First-principles data

SnCdAg2TeS2Se [Cm, monoclinic] by M06-2X => computed electronic band gap 3.3 eV
SnCd2GeAs4 [P-42m, tetragonal] by WC => DOS within ~0.4 eV of EF 0.198 states/eV per atom
Fe2LaC2(010) slab [Fddd, orthorhombic], t_film = 6.4 Å by r2SCAN => mean nearest-neighbour distance 2.045 Å, film thickness (nucleus to nucleus) 5.124 Å, shortest interatomic distance d_min 1.855 Å
ZnVSrF6(11-20) slab [P312, trigonal], t_film = 10.8 Å by r2SCAN+rVV10 => ionization potential 3.8 eV
V5P3N [P6_3/mcm, hexagonal], neutral missing vanadium atom (8-fold site), vs. pure elements, 36 atoms/cell by LDA (remark: doubtful: it includes the strain energy of another functional's geometry) => formation energy E_f 1.0 eV
Sn4Cu3CaO12 [Im-3, cubic], neutral missing oxygen atom, 40-atom simulation cell by PBEsol (remark: doubtful: the moment doesn't fit the electron count, so bands are partly filled on this k-mesh) => total spin magnetic moment of the cell 4.345 μ_B, largest local magnetic moment (spin contribution) 0.596 μ_B
ZrNb3Al2C2 [P3m1], (11-20) surface, 4.7 Å film by PBEsol => computed electronic band gap 0.0 eV
KO (dipotassium peroxide) [Cmce, orthorhombic], (110) slab, t_film = 7.2 Å by HISS => ionization potential 3.8 eV
Pd2GeO6, neutral missing oxygen atom (next to 2 Ge and 1 Pd) in a sheet, 27-atom simulation cell by r2SCAN (remark: doubtful) => ionization potential 7.0 eV
Al2YbSi2(11-20) slab [P-3m1, trigonal], t_film = 16.5 Å by r2SCAN+SOC (remark: doubtful) => DOS within ~0.2 eV of EF 2.821 states/eV per atom
SrTcO3 [C2/m], (100) surface, 12.2 Å film by r2SCAN+D3(BJ)-ATM => surface formation energy 0.6 J/m^2
TlCaSCl [R3m, rhombohedral] by optB88-vdW => hole effective mass (harmonic mean over directions) 0.682 m0, Voigt–Reuss–Hill shear modulus 12.97 GPa, E_Hill 33.44 GPa, elastic tensor component C11 52.83 GPa, elastic tensor component C12 19.00 GPa
LuTaO4 [C2/m] by HSE06 => computed width of the largest electronic gap close to EF 5.494 eV, computed energy separation between the highest filled and lowest empty states 5.494 eV
Ga2Fe6N [P4/mmm, tetragonal], vanadium incorporated on the iron sublattice (12-fold site), sublattice concentration 1/24 by r2SCAN+rVV10 (remark: doubtful) => DOS within ~0.4 eV of EF 0.557 states/eV per atom, spin polarisation of the electronic states near the Fermi level -43.30 %, total spin magnetic moment of the cell 54.14 μ_B, largest local magnetic moment (spin contribution) 2.777 μ_B
Cu2CdSiS4 [Pmn21], As substituting for S (site 1 of 3), 1 in 16 by r2SCAN => substitution energy 1.8 eV
MoUN4 [P4/mmm, tetragonal] by OFR2 => average volume per atom 11 Å³/atom